Simulation summary

Task: estimate the r2SCAN result for Si_i at a pure-edge threading dislocation with b = 1/3⟨11-20⟩ in carborundum (space group P6_3mc) (4H stacking, [0001] line with b = 1/3⟨11-20⟩, glide on (1-100), lowest-energy reconstruction found for the core, single defect per 10.1 Å length of dislocation) (remark: this method missed its lab check in Si; may not be converged with the cell's size; a better reconstructed core would probably bind less; may include the metastable core's own relaxation).
Answer: defect–dislocation binding energy at midgap EF, q = 0 at the core and q = +2 in the bulk, positive for attraction 10.68 eV, segregation energy to the dislocation for charge state +2, sign chosen so that positive means attraction 9.24 eV, segregation energy to the dislocation for charge state +1, sign chosen so that positive means attraction 11.22 eV and segregation energy to the dislocation for charge state 0, sign chosen so that positive means attraction 11.68 eV

Task: estimate the r2SCAN result for Zn on Al's site at the Al core of the 30° Shockley partial in AlP (space group F-43m) (Burgers vector 1/6⟨112⟩, line along ⟨110⟩, glide plane (111), core structure: glide set, with its core atoms paired along the line, one defect per 15.5 Å of line) (remark: this method missed its lab check in Si).
Answer: segregation energy to the dislocation for charge state 0, sign chosen so that positive means attraction 1.40 eV

Task: estimate the dielectric-dependent r2SCAN hybrid on r2SCAN geometries result for copper interstitial at the Al-core 30-degree Shockley partial in aluminium antimonide (space group F-43m) (Burgers vector 1/6⟨112⟩, line along ⟨110⟩, glide plane (111), core structure: glide set, with its core atoms paired along the line, one defect per 17.5 Å of line) (remark: the same calculation in r2SCAN missed its lab check in Si; includes the potential of a charged line, which depends on the cell).
Answer: segregation energy to the dislocation for charge state +1, sign chosen so that positive means attraction 0.49 eV

Task: estimate the HSE06 on r2SCAN geometries result for Au_B substitutional defect at a 90° Shockley partial with As core in boron monoarsenide (space group F-43m) (Burgers vector 1/6⟨112⟩, line along ⟨110⟩, glide plane (111), core structure: glide set, with the double-period reconstruction, one defect per 13.5 Å of line) (remark: the same calculation in r2SCAN missed its lab check in Si; the core shifts or is rebuilt, so it depends on the defects' spacing; includes the potential of a charged line, which depends on the cell).
Answer: defect–dislocation binding energy (>0 attractive), Fermi level 46% up the band gap, core charge -2, bulk charge -1 3.50 eV and segregation energy to the dislocation for charge state -2, sign chosen so that positive means attraction 4.01 eV

Task: estimate the r2SCAN result for Zn on Ga's site at the Sb core of the 90° Shockley partial in GaSb (space group F-43m) (Burgers vector 1/6⟨112⟩, line along ⟨110⟩, glide plane (111), core structure: glide set, with the double-period reconstruction, one defect per 17.3 Å of line) (remark: this method missed its lab check in Si; includes the potential of a charged line, which depends on the cell).
Answer: segregation energy to the dislocation for charge state -1, sign chosen so that positive means attraction 0.40 eV

Task: estimate the r2SCAN result for Ge_As substitutional defect at a 90° Shockley partial with As core in gallium monoarsenide (space group F-43m) (Burgers vector 1/6⟨112⟩, line along ⟨110⟩, glide plane (111), core structure: glide set, with the double-period reconstruction, one defect per 16.0 Å of line) (remark: this method missed its lab check in Si; includes the potential of a charged line, which depends on the cell).
Answer: segregation energy to the dislocation for charge state -1, sign chosen so that positive means attraction 0.90 eV

Task: estimate the r2SCAN result for interstitial Au at the perfect 60° dislocation in Si (space group Fd-3m) (Burgers vector 1/2⟨110⟩, line along ⟨110⟩, glide plane (111), core structure: glide set, with a 5/7 ring and its core atoms paired along the line, one defect per 15.4 Å of line) (remark: this method missed its lab check; the clean dislocation would itself be charged).
Answer: segregation energy to the dislocation for charge state +1, sign chosen so that positive means attraction 1.91 eV

Q: What does r2SCAN give for copper interstitial at the As-core 30-degree Shockley partial in aluminium arsenide (space group F-43m) (Burgers vector 1/6⟨112⟩, line along ⟨110⟩, glide plane (111), core structure: glide set, with its core atoms paired along the line, one defect per 16.1 Å of line) (remark: this method missed its lab check in Si; includes the potential of a charged line, which depends on the cell)?
A: The segregation energy to the dislocation with EF at VBM + 0.69 eV, sign chosen so that positive means attraction is 0.91 eV and the segregation energy to the dislocation with EF at VBM + 1.05 eV, sign chosen so that positive means attraction is 1.63 eV.

Q: What does RPBE on PBEsol geometries give for interstitial F at the 1/2⟨111⟩ edge dislocation in Ta (space group Im-3m) (Burgers vector 1/2⟨111⟩, line along ⟨112⟩, glide plane (110), one defect per 8.0 Å of line) (remark: the same calculation in r2SCAN missed its lab check)?
A: The binding energy to the dislocation (positive = attractive) is 0.90 eV.

Task: estimate the RPBE on PBEsol geometries result for Re solute substituting for Ir at the 60° dislocation with Burgers vector 1/2⟨110⟩ in iridium (space group Fm-3m) (b = 1/2⟨110⟩, line direction ⟨110⟩, slip plane (111), defect spacing of 8.1 Å along the line) (remark: the same calculation in r2SCAN missed its lab check in other metals).
Answer: binding energy to the dislocation (positive = attractive) 0.22 eV

Q: What does r2SCAN give for He interstitial at the 90° Shockley partial dislocation in germanium (space group Fd-3m) (Burgers vector 1/6⟨112⟩, line along ⟨110⟩, glide plane (111), core structure: glide set, with the single-period reconstruction, one defect per 16.1 Å of line) (remark: this method missed its lab check in Si; the clean core has a lower form, which was corrected for)?
A: The segregation energy to the dislocation for charge state 0, sign chosen so that positive means attraction is 0.32 eV.

Task: estimate the r2SCAN result for Li_i at a pure-edge threading dislocation with b = 1/3⟨11-20⟩ in gallium mononitride (space group P6_3mc) (Burgers vector 1/3⟨11-20⟩, line along [0001], glide plane (1-100), core structure: 8 ring, one defect per 10.4 Å of line) (remark: this method missed its lab check in Si; the clean core has a lower form, which was corrected for; the core shifts or is rebuilt, so it depends on the defects' spacing).
Answer: segregation energy to the dislocation for charge state +1, sign chosen so that positive means attraction 2.19 eV

Q: What does r2SCAN give for Zn substituting for Ga at the P core of the Lomer edge dislocation in gallium monophosphide (space group F-43m) (Burgers vector 1/2⟨110⟩, line along ⟨110⟩, glide plane (001), core structure: 5/7 ring, one defect per 15.4 Å of line) (remark: this method missed its lab check in Si; includes the potential of a charged line, which depends on the cell; the crystal between the cell's cores is strongly sheared)?
A: The segregation energy to the dislocation for charge state -1, sign chosen so that positive means attraction is 0.77 eV.

Q: What does HSE06 on r2SCAN geometries give for interstitial H at the Frank partial of interstitial type in C (space group Fd-3m) (Burgers vector 1/3⟨111⟩, line along ⟨110⟩, fault plane (111), core structure: 5/7 ring, with every atom fourfold, one defect per 10.1 Å of line) (remark: the same calculation in r2SCAN missed its lab check in Si)?
A: The segregation energy to the dislocation for charge state 0, sign chosen so that positive means attraction is 3.98 eV, the segregation energy to the dislocation for charge state +1, sign chosen so that positive means attraction is 3.07 eV and the segregation energy to the dislocation for charge state -1, sign chosen so that positive means attraction is 4.89 eV.

Task: estimate the HSE06 on r2SCAN geometries result for a N vacancy in the core of a perfect screw dislocation in boron nitride (space group F-43m) (b = 1/2⟨110⟩, ξ ∥ ⟨110⟩, lowest-energy core among those found, 10.2 Å of line per defect) (remark: the same calculation in r2SCAN missed its lab check in Si).
Answer: segregation energy to the dislocation with EF at VBM + 1.71 eV, sign chosen so that positive means attraction 2.08 eV and segregation energy to the dislocation with EF at VBM + 4.51 eV, sign chosen so that positive means attraction 4.23 eV

Q: What does r2SCAN give for As_In substitutional defect at a 90° Shockley partial with In core in indium monophosphide (space group F-43m) (Burgers vector 1/6⟨112⟩, line along ⟨110⟩, glide plane (111), core structure: glide set, with the double-period reconstruction, one defect per 16.7 Å of line) (remark: this method missed its lab check in Si; includes the potential of a charged line, which depends on the cell)?
A: The defect–dislocation binding energy (>0 attractive), Fermi level 64% up the band gap, core charge +2, bulk charge +1 is 1.80 eV, the segregation energy to the dislocation for charge state +2, sign chosen so that positive means attraction is 2.14 eV and the segregation energy to the dislocation for charge state +1, sign chosen so that positive means attraction is 1.58 eV.

Task: estimate the PBEsol result for In solute substituting for Al at the 60° dislocation with Burgers vector 1/2⟨110⟩ in aluminium (space group Fm-3m) (b = 1/2⟨110⟩, line direction ⟨110⟩, slip plane (111), defect spacing of 8.5 Å along the line) (remark: the same calculation in r2SCAN missed its lab check).
Answer: binding energy to the dislocation (positive = attractive) 0.35 eV

Task: estimate the HSE06 on r2SCAN geometries result for S on Zn's site at the perfect screw dislocation in ZnS (space group F-43m) (Burgers vector 1/2⟨110⟩, line along ⟨110⟩, core structure: shuffle set, in the middle of a six-membered ring, one defect per 15.2 Å of line) (remark: the same calculation in r2SCAN missed its lab check in Si; the core shifts or is rebuilt, so it depends on the defects' spacing).
Answer: defect–dislocation binding energy at midgap EF, q = -2 at the core and q = 0 in the bulk, positive for attraction 2.13 eV, segregation energy to the dislocation for charge state +1, sign chosen so that positive means attraction 1.79 eV, segregation energy to the dislocation for charge state 0, sign chosen so that positive means attraction 1.95 eV and segregation energy to the dislocation for charge state -2, sign chosen so that positive means attraction 2.97 eV

Task: estimate the dielectric-dependent r2SCAN hybrid on r2SCAN geometries result for substitutional Ti on the Al site at a pure-edge threading dislocation (b = a) in aluminium nitride (space group P6_3mc) (Burgers vector 1/3⟨11-20⟩, line along [0001], glide plane (1-100), core structure: 4 ring, one defect per 10.0 Å of line) (remark: the same calculation in r2SCAN missed its lab check in Si; the clean core has a lower form, which was corrected for).
Answer: defect–dislocation binding energy at midgap EF, q = 0 at the core and q = +1 in the bulk, positive for attraction 1.56 eV

Q: What does PBEsol give for Zn on Nb's site at the 1/2⟨111⟩ 71° mixed dislocation in Nb (space group Im-3m) (Burgers vector 1/2⟨111⟩, line along ⟨111⟩, glide plane (110), one defect per 8.5 Å of line) (remark: the same calculation in r2SCAN missed its lab check in other metals)?
A: The binding energy to the dislocation (positive = attractive) is 0.41 eV.

Task: estimate the RPBE on PBEsol geometries result for interstitial C at the 60° dislocation with Burgers vector b = 1/2⟨110⟩ in gold (space group Fm-3m) (b = 1/2⟨110⟩, line direction ⟨110⟩, slip plane (111), defect spacing of 8.7 Å along the line) (remark: the same calculation in r2SCAN missed its lab check in other metals).
Answer: binding energy to the dislocation (positive = attractive) 0.30 eV

Task: estimate the RPBE on PBEsol geometries result for Ru substituting for Zr at an ⟨a⟩-type edge dislocation on the prismatic plane in zirconium (space group P6_3/mmc) (Burgers vector b = 1/3⟨11-20⟩, dislocation line ∥ [0001], glide plane (1-100), defect spacing along the line 10.2 Å) (remark: the same calculation in r2SCAN missed its lab check in other metals).
Answer: binding energy to the dislocation (positive = attractive) 1.34 eV